First-principles data

* ZnHgSSe (space group P3m1), -3% biaxial strain in the (10-10) plane: MACE-MPA-0+D3(BJ) (machine-learned potential) (remark: without LO-TO splitting) ω_max(Γ) 304 cm-1
* NbFe₂Pd₈ (space group C2/m): PET-OMat-S (machine-learned potential) compression modulus 160 GPa